Computed values

With PET-MAD-S 1.6 (machine-learned potential), we obtain for Sc4AlInN6 [#8] an enthalpy of formation of -1.7 eV/atom.
Calculations on Zr2SSe3 [#8] with LDA (remark: doubtful: it includes the strain energy of another functional's geometry) yield an enthalpy of formation of -1.4 eV/atom.
With SevenNet-l3i5+D3(BJ) (machine-learned potential), we obtain for Sb2Se3 [#62] an enthalpy of formation of -0.3 eV/atom. As measured, it has a formation enthalpy of -0.2647 eV/atom (298 K).
With PBE+D3, we obtain for In2SeS [#160] (remark: doubtful: it includes the strain energy of another functional's geometry) an enthalpy of formation of -0.6 eV/atom.
With MACE-MPA-0 (machine-learned potential), we obtain for Eu3Zn6As5P [P31m] an enthalpy of formation of -0.7 eV/atom.
With optB86b-vdW, we obtain for Pd2GeSi [Pmc21] (remark: doubtful: it includes the strain energy of another functional's geometry) an enthalpy of formation of -0.5 eV/atom.
Calculations on a freestanding sheet of BiSbSeTe2 [#160] (1 monolayer) with PBE+D3(BJ) yield an enthalpy of formation of -0.1 eV/atom.
With LDA, we obtain for a freestanding sheet of HfZrSe2Te2 [#6] (1 monolayer) (remark: doubtful: it includes the strain energy of another functional's geometry) an enthalpy of formation of -1.0 eV/atom.
Calculations on a freestanding sheet of CeLaTe6 [#38] (1 monolayer) with PBE+D3 (remark: doubtful: it includes the strain energy of another functional's geometry) yield an enthalpy of formation of -1.0 eV/atom.
Calculations on ScIn3Te4 [#121] with LDA yield an enthalpy of formation of -0.5 eV/atom.
With LDA, we obtain for Cd2Zn2TeSe3 [R3m] an enthalpy of formation of -0.5 eV/atom.
Calculations on Bi2Sb2Se3Te3 [#6] with PBEsol+D3 yield an enthalpy of formation of -0.2 eV/atom.
With LDA, we obtain for Rb2Sn4Cl5Br5 [#8] an enthalpy of formation of -1.4 eV/atom.
With optB86b-vdW, we obtain for a freestanding sheet of WMoS2Te2 [#6] (1 monolayer) (remark: doubtful: it includes the strain energy of another functional's geometry) an enthalpy of formation of -0.4 eV/atom.
With PBE, we obtain for Ga2AlP2As [#156] an enthalpy of formation of -0.5 eV/atom.
Calculations on Na2CuTiS4 [#187] with PET-OMat-S (machine-learned potential) yield an enthalpy of formation of -0.8 eV/atom.
Calculations on InGaSb2 [#122] with PBE+D3(BJ) (remark: doubtful: it includes the strain energy of another functional's geometry) yield an enthalpy of formation of -0.1 eV/atom.
Calculations on Si5C [I-4m2] with PET-MAD-S 1.6 (machine-learned potential) yield an enthalpy of formation of 0.2 eV/atom.
Calculations on Ga3Nb3N8 [#6] with SevenNet-l3i5 (machine-learned potential) yield an enthalpy of formation of -0.5 eV/atom.
With optB88-vdW, we obtain for Ti4Si3Ge [#69] (remark: doubtful: it includes the strain energy of another functional's geometry) an enthalpy of formation of -0.4 eV/atom.
Calculations on HfSi2N4 [Pm] with PBE (remark: doubtful) yield an enthalpy of formation of -1.1 eV/atom.
Calculations on HfN [#194] with PBEsol (remark: doubtful: it includes the strain energy of another functional's geometry) yield an enthalpy of formation of -1.9 eV/atom. Measurements on HfN (cubic, Fm-3m) find a formation enthalpy of -88.24 kcal/mol.
Calculations on Pt4Se4Te3S [#156] with PBE+D3(BJ) yield an enthalpy of formation of -0.4 eV/atom.
Calculations on Cd2MgZnSn4O12 [#146] with MACE-MPA-0 (machine-learned potential) yield an enthalpy of formation of -1.8 eV/atom.